formula, case, method, remark, "Zr 3d5/2 core ionization energy (relative to the vacuum level of the surface with no adsorbate, calibrated using one experimental peak) [eV]"
clean monoclinic ZrO2(-111) surface, "surface Zr atom (bonded to 6 O, and to N of the adsorbate; 0.8 Å below the adsorbate-free surface's top heavy atom) beside intact adsorbed SiMe3(NMe2), surface coverage 0.75 nm⁻²", PBEsol ΔSCF on r²SCAN+rVV10 geometries, "its lab check passed, but had no case like this; its calibration, in a metal, may not carry over; less sure for a transition metal in a compound", 186.30